At the r2SCAN meta-GGA level, Nb6PtAl (No. 200) shows a heat of formation of -0.36 eV/atom.
According to r2SCAN meta-GGA, SrPd4Au8 (No. 139) has a heat of formation of -0.28 eV/atom.
According to r2SCAN+rVV10, Rb2InAlSe4 (Fddd) has a heat of formation of -1.16 eV/atom.
At the r2SCAN+rVV10 level, C10H4O4Pb (No. 2) shows a heat of formation of -0.33 eV/atom.
At the r2SCAN+rVV10 level, PmTbIn2Te4 (No. 10) shows a heat of formation of -1.15 eV/atom.
At the r2SCAN meta-GGA level, BaRh2Zn2 (No. 139) shows a heat of formation of -0.32 eV/atom.
According to r2SCAN meta-GGA, MgZnAl2 (No. 62) has a heat of formation of 0.00 eV/atom.
At the r2SCAN meta-GGA level, ZrIr3B2 (P6/mmm) shows a heat of formation of -0.65 eV/atom.